{"compound": "PtPd2TeS4Se", "space_group": "P1", "method": "r²SCAN+D3(BJ)", "cell volume per atom [Å³ per atom]": 19.1}
{"compound": "AlPd2Nb", "space_group": "P4/mmm", "system": "at a pressure of 4 GPa", "method": "GGA-PBEsol", "cell volume per atom [Å³ per atom]": 14.5}